VTiSi4 (space group Amm2, no. 38) was studied in PET-OMat-S (machine-learned potential), where its heat of formation equals -0.43 eV per atom.
ZnZr4GeC2 (space group P-6m2, no. 187) was studied in PBE, where its heat of formation equals -0.73 eV per atom.
Within PBE, ZnPdPtCo (space group Pmm2, no. 25) is found to have a heat of formation of -0.24 eV per atom.
TaMoS4 (space group P-6m2) was studied in PBE+D3(BJ), where its heat of formation equals -1.07 eV per atom.
Within PBEsol, AgRb2I3 (space group P-3m1, no. 164) is found to have a heat of formation of -1.14 eV per atom.
Ca4SbNbS8 (space group C2/m) was studied in revPBE (remark: doubtful: it includes the strain energy of another functional's geometry), where its heat of formation equals -1.28 eV per atom.
Within PBE+D3(BJ), Sb6S2Se3Te4 (space group Cm, no. 8) is found to have a heat of formation of -0.21 eV per atom.
Within PBEsol, MoTi3Si4 (space group Pmmm, no. 47) is found to have a heat of formation of -0.51 eV per atom.
Within PW91, AgRu (space group P4/mmm, no. 123) is found to have a heat of formation of 0.64 eV per atom.
Within MACE-MPA-0 (machine-learned potential), NbTaNa2O6 (space group P4/mmm, no. 123) is found to have a heat of formation of -2.68 eV per atom.
Within PET-OMat-S (machine-learned potential), GaAlAsSb (space group R3m) is found to have a heat of formation of -0.26 eV per atom.
Co2Mn (space group P-3m1, no. 164) was studied in PBEsol, where its heat of formation equals 0.05 eV per atom.
Within MACE-MPA-0+D3(BJ) (machine-learned potential), GaInTe2 (space group P-6m2, no. 187) is found to have a heat of formation of -0.29 eV per atom.
Within PBE+D3(BJ), H2TaNbSe6 (space group R3, no. 146) is found to have a heat of formation of -0.31 eV per atom.
Within AM05, TaPO (space group P21/c, no. 14) is found to have a heat of formation of -1.43 eV per atom.
Within PET-OMAD-S (machine-learned potential), In3Ag12Au (space group Pmmm, no. 47) is found to have a heat of formation of -0.05 eV per atom.
Within r2SCAN, Al4PSb3 (space group Cmmm, no. 65) is found to have a heat of formation of 0.25 eV per atom.
Within LDA, Ca6SiGeO2 (space group Imm2) (remark: doubtful: it includes the strain energy of another functional's geometry) is found to have a heat of formation of -1.70 eV per atom.
SnCd7 (space group P4/mmm, no. 123) was studied in PBEsol, where its heat of formation equals 0.03 eV per atom.
Mn4DyHo3P4 (space group Pmmn, no. 59) was studied in PBE, where its heat of formation equals -0.80 eV per atom.
Within optB88-vdW, MoNbSSe3 (space group P3m1, no. 156) is found to have a heat of formation of -0.84 eV per atom.
HgPdBa2O4 (space group P4/mmm, no. 123) was studied in r2SCAN (remark: doubtful: it includes the strain energy of another functional's geometry), where its heat of formation equals -1.71 eV per atom.
Within LAK, tungsten disilicide (WSi2) (space group Fm-3m, no. 225) (remark: doubtful: it includes the strain energy of another functional's geometry) is found to have a heat of formation of 0.73 eV per atom. In the lab, WSi2 (I4/mmm) shows a formation enthalpy of -94.1 kJ/mol, or -0.325 eV/atom (298 K).
GaBP2 (space group P-4m2, no. 115) was studied in LDA, where its heat of formation equals -0.19 eV per atom.